Simulation summary

Crystal  Space group  Case  Theory  Remark  Result
NH$_{3}$ attack on a SiF$_{3}$-OSiH$_{3}$ cluster representing SiO$_{2}$ with Si–O bond rupture in aqueous medium  -  3 further explicit waters, etchant at 1 mol/L, associative path  LC-ωPBE-D3(BJ)/SMD//B3LYP-D4  this method missed its lab check; no saddle was found, so a constrained structure stands in for it  Gibbs energy of the first transition state relative to the separated reactants (Si-O forms, 25 °C) 35.2 kJ/mol
freestanding (110)-oriented Hf$_{0.5}$Zr$_{0.5}$O$_{2}$ thin film 8 cation layers thick, cut from the ferroelectric orthorhombic Pca2_1 phase  -  polar axis c, Hf and Zr in alternate planes, with 3 × (O added as a peroxide) on each face per 37 Å² cell  PBEsol on r2SCAN+rVV10 geometries  not checked against measurements  surface energy (mean of both faces, relative to the crystal and free O2 at 0 K) 2.06 J/m²; energy relative to the bulk monoclinic (P21/c) phase and free O2 at 0 K 647.7 meV per cation; energy of the crystal that it was cut from relative to the bulk monoclinic (P21/c) phase 55.8 meV per cation; energy change from the bare film (per O added as a peroxide, taking up O2, negative if favorable) 0.360 eV; magnitude of the difference between its faces' vacuum levels 0.36 eV
wurtzite Al0.75Sc0.25N with Y on 8.33% of the cation sites  -  stress-free, one quasi-random Al32Sc12Y4N48 cell, lowest unconstrained path found for polarization reversal in 48 formula units  r2SCAN+rVV10  not checked against measurements  switching barrier 64.3 meV per formula unit
the gas-phase reaction GeEt4 + H2O → GeEt3(OH) + C2H6  -  -  transition-state theory on r2SCAN-D4//PBE0-D3(BJ)  not checked against measurements; the barrier from the reactants' complex may be much higher  log10 of the rate per molecule in s⁻¹ under 100 Pa of the co-reactant (200 °C) -18.4; log10 of the rate per molecule in s⁻¹ under 100 Pa of the co-reactant (300 °C) -14.6; log10 of the rate per molecule in s⁻¹ under 100 Pa of the co-reactant (400 °C) -12.0
hydroxylated (-111) surface of monoclinic HfO$_{2}$, bearing 2.3 terminal and 2.3 bridging OH groups per square nanometre  -  reaction O-H* + MoF6 → O-MoF5* + HF (first ligand exchange), 1.31 nm² cell  rev-vdW-DF2//r2SCAN+rVV10  r2SCAN+rVV10 missed its lab check on barriers; other bonds change too  activation barrier (from the adsorbed state) 0.76 eV; transition-state energy (relative to the separated reactants) -1.34 eV; reverse barrier (from the adsorbed products) 0.55 eV
ligand redistribution MoOCl$_{4}$(g) + Al(C$_{2}$H$_{5}$)$_{3}$(g) → MoO(C$_{2}$H$_{5}$)Cl$_{3}$(g) + Al(C$_{2}$H$_{5}$)$_{2}$Cl(g)  -  -  PW6B95-D3(BJ)//ωB97X-D3(BJ)  not checked against measurements  activation enthalpy at 298 K (from separated reactants, singlet path) -45.1 kJ/mol
thermal (plasma-free) ALD of Mo on Mo(321), MoCl$_{4}$ + CH$_{3}$OH chemistry  -  doses: 10 Pa for 2 s then 100 Pa for 10 s, with 5 s purges  a mean-field microkinetic model on rev-vdW-DF2 (worse than guessing on published processes)  this model missed its lab check; every site acts as a step edge in the model; saturation is unsure, as dense layers rebuild the surface; no growth of Mo; that may be false, as this functional puts deposition too far uphill  net Mo growth per cycle (100 °C) 0.00 atoms/nm²
SiHCl* dissociation into SiH* and Cl* on the Si-terminated C49-TiSi$_{2}$(021) surface (a < c < b)  -  -  optB88-vdW//rev-vdW-DF2  not checked against measurements  reaction energy (each species adsorbed separately) -0.56 eV
CNb  Fm-3m  Ru at an interstitial site (Ru$_{\mathrm{i}}$)  PBEsol on r2SCAN geometries  not checked against measurements; the ideal crystal is unstable in this method  solution energy (against bulk Ru) 7.98 eV
a-GaZnO (Ga:Zn = 1:1)  -  Zn atom (bonded to 4 O; 3.76 Å from the defect) at an O vacancy (charge 0; the missing O was bonded to 2 Ga and 2 Zn; nearest metals Ga at 1.4 Å, Ga at 1.6 Å, Zn at 2.3 Å, Zn at 2.8 Å and Zn at 2.9 Å)  HSE06 on r2SCAN geometries  such values missed their lab check; a learned potential made the glass  quadrupole coupling C_Q of ⁶⁷Zn -22.2 MHz
adsorbed N$_{2}$H$_{4}$ on bare W(110)  -  coverage 0.88 per nm², intact  rev-vdW-DF2  the same calculation in r2SCAN+rVV10 missed its lab check  adsorption energy (negative if bound) -1.85 eV
formation of a rearranged CF$_{3}$CH$_{2}$⁺ ion via e⁻ + OCH$_{2}$CF$_{3}$ → CF$_{3}$CH$_{2}$⁺ + O + 2e⁻ in the gas phase  -  parent molecule: 2,2,2-trifluoroethoxyl radical  PBE0-D3(BJ)//ωB97X-D3(BJ)  not checked against measurements  thermochemical threshold energy at 0 K 12.86 eV
electron-attachment-induced fragmentation of vapor-phase GeFCl$_{3}$ into GeCl$_{3}$⁻ and neutral F  -  -  PBE0-D3(BJ)//ωB97X-D3(BJ)  not checked against measurements  thermochemical threshold energy at 0 K 1.16 eV
gas-phase reaction Al(hfac)3 + H2O → Al(OH)(hfac)2 + Hhfac  -  hfac: hexafluoroacetylacetonato  PBE0-D3(BJ)  not checked against measurements; the saddle lies below the separated products; the barrier from the reactants' complex may be much higher  activation enthalpy at 298 K (one step, from separated reactants) 88.4 kJ/mol; activation entropy at 298 K and 1 bar (one step, from separated reactants) -131 J/(mol K)
bare Co(0001) slab  -  N atom (bonded to H and 2 C, and to Co of the surface) of intact adsorbed pyrrole, coverage 1.19 per nm²  r2SCAN ΔSCF on r2SCAN+rVV10 geometries  not checked against measurements  core-level N 1s binding-energy shift (relative to N bonded to H and 2 C in gaseous pyrrole, after adding the adsorbate-free surface's work function) -1.12 eV; initial-state part of the N 1s shift (relative to N bonded to H and 2 C in gaseous pyrrole, after adding the adsorbate-free surface's work function) 1.98 eV; final-state (screening) part of the N 1s shift (relative to N bonded to H and 2 C in gaseous pyrrole, after adding the adsorbate-free surface's work function) -3.10 eV
gas-phase reaction ZnMe(NSi2H6) → ZnMe + NSi2H6  -  NSi2H6: disilylamido  r2SCAN-D4//PBE0-D3(BJ)  not checked against measurements  bond dissociation enthalpy at 298 K 375.7 kJ/mol
gas-phase dissociative ionization e⁻ + TaCl4(acac) → TaCl4 + acac⁺ (rearranged) + 2 e⁻  -  acac: acetylacetonato  PBE0-D3(BJ)//ωB97X-D3(BJ)  not checked against measurements  thermochemical threshold energy at 0 K 12.63 eV
zinc-blende CSi  -  Gd-on-C substitution (Gd$_{\mathrm{C}}$), charge +3, Gd relaxed off the site, no free-carrier scattering, 1e20 defects/cm³  HSE06 (partly with r2SCAN force constants) + T-matrix and Boltzmann transport  the same calculation in r2SCAN missed its lab check on dopants that give free carriers; may not be converged in the phonon mesh; from a small supercell, whose images affect the defect strongly  lattice thermal conductivity at 300 K (with only the defect's mass change) 180 W/(m K)
In-site-doped InP (F-43m) with 7.3×10²⁰ Cd atoms per cm³ (3.7% of that sublattice)  -  periodic array of neutral dopants, at the undoped r2SCAN+rVV10 lattice  r2SCAN meta-GGA  the same calculation in HSE06 missed its lab check  change from spin-orbit coupling in the optical effective mass (undoped host with as many holes in rigid bands) 7 %
chromium–rhodium neutral-atom pair in isolation  -  lowest electronic state found  scalar-relativistic r2SCAN  -  energy of the next electron configuration found above the lowest (0.45 Å apart) 0.53 eV; energy of the next electron configuration found above the lowest (0.5 Å apart) 0.38 eV; energy of the next electron configuration found above the lowest (0.6 Å apart) 0.36 eV; energy of the next electron configuration found above the lowest (0.7 Å apart) 0.26 eV; energy of the next electron configuration found above the lowest (0.8 Å apart) 0.14 eV; energy of the next electron configuration found above the lowest (0.9 Å apart) 0.18 eV
gas-phase reaction InCl2(NMe2) → InHCl2 + MeN=CH2  -  -  transition-state theory on PBE0-D3(BJ)  not checked against measurements  log10 of the high-pressure rate constant in s⁻¹ (200 °C) -4.7; log10 of the high-pressure rate constant in s⁻¹ (300 °C) -1.5; log10 of the high-pressure rate constant in s⁻¹ (400 °C) 0.8
In$_{2}$O$_{3}$ in the amorphous phase  -  O atom (bonded to 4 In at 2.12 to 2.32 Å), defect-free, quenched sample 2  LAK on r2SCAN geometries  such values missed their lab check; a learned potential made the glass  quadrupole coupling C_Q of ¹⁷O -1.37 MHz
CHCHCHC(CH)CHC(ads) → CCHCHC(CH)CHC(ads) + H(ads) on the Ru(0001) surface  -  -  rev-vdW-DF2  not checked against measurements  reaction energy (each species adsorbed separately) -0.34 eV
reaction RhCp(CO)2* → Rh(cyclo[CCHCHCHCH])(CO)2* + H* on Rh(111) precovered with 5.7 NH per nm²  -  1.57 nm² cell  optB88-vdW//rev-vdW-DF2  the same calculation in rev-vdW-DF2 missed its lab check on clean surfaces' barriers  activation barrier from the adsorbed reactant 1.42 eV; energy of the transition state relative to the gas-phase reactant -1.07 eV; energy of the transition state less that on the clean surface, both relative to the gas 1.36 eV